{"compound": "LiLuF4", "space_group": "I41/a, #88", "system": "I41/a before relaxation", "method": "HSE06@PBE", "theoretical band gap [eV]": 10.29, "measured": "band gap = 10.4 eV (scheelite, single crystal)"}
{"compound": "Ag2CrS2F", "space_group": "P-3m1, #164", "system": "noncoplanar tetrahedral spin state", "method": "LDA+U", "largest spin moment on one atom [μB]": 2.942, "energy relative to the parallel start [meV per Cr atom]": 50.93}
{"compound": "hcp Cu", "space_group": "P63/mmc", "system": "+4.5% biaxial strain in the (0001) plane, other dimensions held", "method": "GFN1-xTB (tight binding)", "lowest optical phonon at the zone centre (negative if imaginary) [cm⁻¹]": 61.15}
{"compound": "Ga4N2PAs", "space_group": "P3m1", "system": "P3m1 order with 20% unlike pairs", "method": "optB88-vdW", "theoretical band gap [eV]": 0.00}
{"compound": "Co4Cu3", "space_group": "R-3m, #166", "method": "EAM (force field)", "shear modulus (Hill average) [GPa]": 58.86, "Young's modulus (Hill average) [GPa]": 155.4, "elastic constant C11 [GPa]": 252.4, "elastic constant C12 [GPa]": 106.4, "elastic constant C13 [GPa]": 79.58, "elastic constant C33 [GPa]": 263.1}
{"compound": "Li4RuO4", "space_group": "I4/m, #87", "method": "r2SCAN", "density of states within about 0.2 eV of the Fermi level [states/eV per atom]": 0.286, "spin polarisation near the Fermi level [%]": 85.61, "shear modulus (Hill average) [GPa]": 34.66, "Young's modulus (Hill average) [GPa]": 90.84, "elastic constant C11 [GPa]": 132.2, "elastic constant C12 [GPa]": 68.72}
{"compound": "TaMoW4", "space_group": "C2/m, #12", "method": "r2SCAN", "volume [Å³ per atom]": 16.2}
{"compound": "NbW2MoSe8", "space_group": "Imm2, #44", "method": "r²SCAN+D3(BJ)", "volume [Å³ per atom]": 20.8}
{"compound": "Nb2Rh2In", "space_group": "I4/mmm", "method": "MACE-MPA-0 (machine-learned potential)", "lowest optical phonon at the zone centre (negative if imaginary) [cm⁻¹]": 82.66}
{"compound": "Au4MnS4", "space_group": "I-42m, #121", "method": "r²SCAN+rVV10", "volume [Å³ per atom]": 20.9}
{"compound": "CrBrI2", "space_group": "Amm2, #38", "method": "r2SCAN", "remark": "not the ground state", "theoretical band gap [eV]": 0.99}
{"compound": "GaBPAs", "space_group": "R3m, #160", "system": "biaxially strained by +2.4% in the (0001) plane, cell otherwise fixed", "method": "DD-RSH-CAM", "theoretical smallest direct gap [eV]": 1.566}
{"compound": "RhZn2Ga", "space_group": "P21/m", "system": "-0.5% biaxial strain in the (001) plane", "method": "r2SCAN", "lattice constant a [Å]": 5.171, "lattice constant b [Å]": 4.113, "lattice constant c [Å]": 5.324, "density [g/cm³]": 9.030, "mean distance to the nearest neighbour [Å]": 2.492, "shortest distance from Zn to its first shell of neighbours [Å]": 2.418}
{"compound": "Sr2CaBr6", "space_group": "C2/m, #12", "system": "uniaxial [001] strain of +0.75%", "method": "HSE06+D3", "lattice constant a [Å]": 17.47, "lattice constant b [Å]": 4.530, "lattice constant c [Å]": 7.912, "density [g/cm³]": 3.685, "mean distance to the nearest neighbour [Å]": 2.972, "shortest distance from Ca to its first shell of neighbours [Å]": 2.917}
{"compound": "TmZnAl", "space_group": "P63/mmc, #194", "method": "PBEsol", "density of states within about 0.2 eV of the Fermi level [states/eV per atom]": 3.231, "spin polarisation near the Fermi level [%]": -84.08, "largest spin moment on one atom [μB]": 1.352}
{"compound": "CaLaIr4As4", "space_group": "P4/mmm, #123", "method": "PET-MAD-S 1.6 (machine-learned potential)", "remark": "without LO-TO splitting", "highest zone-center phonon [cm⁻¹]": 256}